Calculated properties

Calculations on WCoPb2O6 (C2/m, #12) with PBE+U yield a formation enthalpy of -1.77 eV per atom. Calculations on Li5In3O4 (C2/m, #12) with vdW-DF-cx yield a formation enthalpy of -1.24 eV per atom. With MACE-MPA-0 (machine-learned potential), we obtain for Co6MoNb (P-6m2, #187) a formation enthalpy of -0.09 eV per atom. With vdW-DF-C09, we obtain for Al2Zr2O7 (C2/m) a formation enthalpy of -3.21 eV per atom. Calculations on Ru3VO6 (R3) with DFT (PBEsol) (remark: doubtful) yield a formation enthalpy of -1.22 eV per atom. Calculations on InAlO3 (Cm) with DFT-LDA (remark: doubtful: it includes the strain energy of another functional's geometry) yield a formation enthalpy of -2.50 eV per atom. With PW91, we obtain for Ti3ZrSi3Ge (Pm, #6) (remark: doubtful: it includes the strain energy of another functional's geometry) a formation enthalpy of -0.73 eV per atom. With MACE-MPA-0 (machine-learned potential), we obtain for Nb4CN3 (Cm, #8) a formation enthalpy of -0.82 eV per atom. With DFT (PBE), we obtain for Sc8Se3Te (P3m1, #156) (remark: doubtful: it includes the strain energy of another functional's geometry) a formation enthalpy of -0.89 eV per atom. Calculations on Ag4AsH (R-3m, #166) with MS2 (remark: doubtful: it includes the strain energy of another functional's geometry) yield a formation enthalpy of 0.29 eV per atom. Calculations on SnNi2Pd2Si3 (Pm, #6) with DFT (PBE) yield a formation enthalpy of -0.42 eV per atom. Calculations on Ga3AlP3As (Cm, #8) with optB88-vdW yield a formation enthalpy of -0.47 eV per atom. With DFT (PBE), we obtain for WHfAg2S6 (R3, #146) a formation enthalpy of -0.50 eV per atom. Calculations on Zr2SiGe (C2/m) with optB88-vdW yield a formation enthalpy of -0.56 eV per atom. Calculations on Mn2Sc (P63/mmc, #194) with r2SCAN meta-GGA (remark: doubtful: it includes the strain energy of another functional's geometry) yield a formation enthalpy of 0.20 eV per atom. With DFT (PBEsol), we obtain for Ge4S7Se (R3m, #160) a formation enthalpy of -0.24 eV per atom. With DFT (PBE), we obtain for HfW3O8 (P2/m, #10) a formation enthalpy of -2.12 eV per atom. With DFT (PBEsol), we obtain for BaSrAsCl (P4/mmm) a formation enthalpy of -1.68 eV per atom. Calculations on MoMgO4 (I41/amd, #141) with DFT-LDA (remark: doubtful: it includes the strain energy of another functional's geometry) yield a formation enthalpy of -2.55 eV per atom. When MoMgO4 (monoclinic, C2/m) is measured, the formation enthalpy is -1400.4 kJ/mol (298 K). Calculations on In4CdMgSe8 (F-43m, #216) with DFT (PBE) yield a formation enthalpy of -0.62 eV per atom. With MACE-MPA-0 (machine-learned potential), we obtain for an atomically thin sheet of VSSe a formation enthalpy of -0.80 eV per atom. Calculations on WTaSe3Te (P3m1) with rev-vdW-DF2 yield a formation enthalpy of -0.49 eV per atom. With revTPSS, we obtain for NiIrSr2O6 (I4/m, #87) (remark: doubtful: it includes the strain energy of another functional's geometry) a formation enthalpy of -1.64 eV per atom. Calculations on WHfN2 (P-6, #174) with DFT (PBEsol) (remark: doubtful: it includes the strain energy of another functional's geometry) yield a formation enthalpy of -1.25 eV per atom. With r²SCAN+rVV10, we obtain for CdGeSe2 (P-6m2, #187) a formation enthalpy of -0.17 eV per atom. Calculations on GaInPAs (Pmm2, #25) with LAK (remark: doubtful: it includes the strain energy of another functional's geometry) yield a formation enthalpy of -0.45 eV per atom. With r2SCAN meta-GGA, we obtain for HfZrCa2O6 (Fm-3m, #225) a formation enthalpy of -3.52 eV per atom. With PBE+U, we obtain for V2Zn2SiO7 (P-421m, #113) a formation enthalpy of -2.23 eV per atom. Calculations on Al4Ni2CoTi (Pm, #6) with revPBE (remark: doubtful: it includes the strain energy of another functional's geometry) yield a formation enthalpy of -0.28 eV per atom. With rSCAN, we obtain for WVSe4 (P-6m2, #187) (remark: doubtful: it includes the strain energy of another functional's geometry) a formation enthalpy of -0.72 eV per atom. With revTPSS, we obtain for Mg2InPO2 (I4/mmm) (remark: doubtful: it includes the strain energy of another functional's geometry) a formation enthalpy of -1.59 eV per atom. With r²SCAN+rVV10, we obtain for Al3LuLa2O9 (P-3m1, #164) (remark: doubtful: it includes the strain energy of another functional's geometry) a formation enthalpy of -3.68 eV per atom.